{"formula": "tetragonal Al3In4P7", "sg": "I-4m2", "xc": "DFT (r2SCAN)", "bulk modulus K [GPa]": 77}
{"formula": "monoclinic yttrium oxytelluride (Y2O2Te)", "sg": "C2/c", "case": "temperature: 300", "xc": "hybrid DFT (HSE06)", "lattice thermal conductivity along the c axis at 300 K (BTE, HSE06) [W/mK]": 6.11}
{"formula": "orthorhombic AgGe2P3(1 1 0) surface", "sg": "Cmc21", "xc": "r2SCAN+rVV10", "E_vac − EF [eV]": 4.87}
{"formula": "trigonal C8CaMo2Sc3V2(0001) surface", "sg": "P3m1", "xc": "DFT (PBEsol)", "γ_surf [J m-2]": 1.78}
{"formula": "CuMgVO4(OH)", "sg": "P212121", "xc": "DFT (r2SCAN)", "density ρ [g cm⁻³]": 3.90, "E_compound − E_competing phases [meV/atom]": 40, "crystal binding energy relative to isolated atoms [eV/atom]": 4.99}
{"formula": "cubic F3Nb2O3", "sg": "I213", "xc": "G₀W₀@r2SCAN", "G0W0/r2SCAN relative band narrowing at EF [%]": 6, "occupied band width W_occ (G0W0 starting from r²SCAN) [eV]": 0.62, "G0W0 quasiparticle weight at the Fermi level (r2SCAN starting point)": 0.55}
{"formula": "orthorhombic AgCuLi3NaSb2", "sg": "Pmm2", "xc": "r2SCAN+rVV10", "shear modulus μ [GPa]": 32, "modulus of elasticity in tension [GPa]": 79}
{"formula": "hexagonal As2SSc3", "sg": "P63/mmc", "xc": "DFT (r2SCAN)", "shear modulus μ [GPa]": 61, "modulus of elasticity in tension [GPa]": 151}
{"formula": "cubic BiPtTh", "sg": "F-43m", "xc": "r2SCAN+rVV10, with independent particles", "film extinction coefficient at 193 nm": 2.23, "index of refraction of the film at 193 nm": 1.59, "thickness for OD 3 at 193 nm [nm]": 48}
{"formula": "orthorhombic AlBLi2MgTe5", "sg": "C2221", "xc": "B3LYP, of the electrons alone, at long wavelengths", "linear birefringence": 0.093, "RI": 2.384}
{"formula": "orthorhombic B12Ta5Tm", "sg": "Pmmm", "xc": "DFT (r2SCAN)", "remark": "4f levels left out", "calculated band-gap energy [eV]": 0.00}
{"formula": "AgGa2Si2AsP4", "sg": "C2", "xc": "hybrid DFT (HSE06)", "calculated minimum vertical gap between the valence and conduction bands [eV]": 1.34, "calculated Eg (with SOC) [eV]": 1.25}
{"formula": "rhombohedral Fr2Rb2Se", "sg": "R-3m", "xc": "DFT (r2SCAN)", "volume per atom [Å³/atom]": 70.3}
{"formula": "orthorhombic Mg2O4Pd", "sg": "Cmmm", "case": "wavelength: 193", "xc": "HSE06 with independent particles", "linear absorption coefficient at a wavelength of 193 nm from HSE06 hybrid-functional bands [per μm]": 95.69, "independent-particle optical dielectric constant from the HSE06 band structure": 4.67, "Vd (HSE06 bands)": 14.8}
{"formula": "monoclinic AlLu3O9SiSr", "sg": "P21/c", "xc": "DFT (r2SCAN)", "ΔEf [eV/atom]": -3.54}
{"formula": "monoclinic Cu2HgS2Se2Sn", "sg": "C2", "xc": "DFT (r2SCAN)", "shear modulus μ [GPa]": 23, "modulus of elasticity in tension [GPa]": 62}